First-principles data

hexagonal K3Bi (#194), on the lattice of K3Sb | PBE | lowest zone-center optical phonon frequency (negative if imaginary): 28.64 cm⁻¹
SnSiO4 (R-3m) | MACE-MPA-0 (machine-learned potential) | lowest zone-center optical phonon frequency (negative if imaginary): -136.1 cm⁻¹
ZrNbSi2 (#47), at 5 GPa | PBEsol | lowest zone-center optical phonon frequency (negative if imaginary): 55.50 cm⁻¹
Ga3PAs2 (#8), +2% uniaxial strain along [010], other dimensions held | MACE-MPA-0 (machine-learned potential) | lowest zone-center optical phonon frequency (negative if imaginary): 67.79 cm⁻¹
BaCaHfTiO6 (#216) | r2SCAN | lowest zone-center optical phonon frequency (negative if imaginary): -160.0 cm⁻¹
NaAgB2C2 (#164) | PET-OMat-S (machine-learned potential) | lowest zone-center optical phonon frequency (negative if imaginary): -66.08 cm⁻¹
Al4P3As (#38), +1% biaxial strain in the (001) plane | PBE | lowest zone-center optical phonon frequency (negative if imaginary): 89.34 cm⁻¹ | average ε∞: 8.497 | isotropically averaged refractive index n(λ → ∞): 2.915
Al4SbP3 (P-43m), +2% uniaxial strain along [001], other dimensions held | PBEsol | lowest zone-center optical phonon frequency (negative if imaginary): 99.19 cm⁻¹
Fe2Co2Pd (#160) | MACE-MPA-0 (machine-learned potential) | lowest zone-center optical phonon frequency (negative if imaginary): 66.31 cm⁻¹
InGa4P5 (I-4m2) | PET-OMAD-S+D3(BJ) (machine-learned potential) | lowest zone-center optical phonon frequency (negative if imaginary): 56.82 cm⁻¹
Cd2Ge2SSeTe2 (#25) | PET-OMat-S (machine-learned potential) | lowest zone-center optical phonon frequency (negative if imaginary): -177.3 cm⁻¹
layered LiNbO2, -0.5% biaxial strain in the (0001) plane | PBE | lowest zone-center optical phonon frequency (negative if imaginary): 66.03 cm⁻¹ | average ε∞: 8.559 | isotropically averaged refractive index n(λ → ∞): 2.926
Pt2Si (#225) | PBEsol | lowest zone-center optical phonon frequency (negative if imaginary): 163.0 cm⁻¹
InAlN2 (#156), +2% uniaxial strain along [0001] | LDA | lowest zone-center optical phonon frequency (negative if imaginary): 146.3 cm⁻¹
Mo4N3 (I4/mmm) | SevenNet-0 (machine-learned potential) | lowest zone-center optical phonon frequency (negative if imaginary): -142.4 cm⁻¹
Hg2HfZrSi2 (#164) | SevenNet-l3i5 (machine-learned potential) (remark: doubtful: it relaxed to a cell whose proportions differ from the given one's by over 8%) | lowest zone-center optical phonon frequency (negative if imaginary): -130.2 cm⁻¹